compound; symmetry; system; theory; remark; ω_max(Γ) [1/cm]
GaInY2Se6; P-3m1, No. 164; -; PET-MAD-S 1.6 (machine-learned potential); without LO-TO splitting; 275
Pb2SbI; P3m1, No. 156; -; PBEsol; without LO-TO splitting; 116
IrSi; Pm-3m, No. 221; -; PW91; without LO-TO splitting; 164
RhCo3; Cmmm; -; MACE-MPA-0 (machine-learned potential); without LO-TO splitting; 235
SnIn3; I4/mmm, No. 139; -; PBEsol; without LO-TO splitting; 112
1T-HfSe2; -; (0001) in-plane biaxial strain of +2%; LDA; without LO-TO splitting; 209
Pb5Na; P-42_1m, No. 113; -; PET-OMat-S (machine-learned potential); without LO-TO splitting; 158
hcp Cd; -; -; PET-MAD-S 1.6 (machine-learned potential); "doubtful: it relaxed to a cell whose proportions differ from the given one's by over 8%; without LO-TO splitting"; 88